Computed values

the MgZrO₃/4H-SiC insulator-semiconductor interface was studied in dielectric-dependent PBE0 (remark: a learned potential made the glass), where its calculated insulator gap equals 5.96 eV.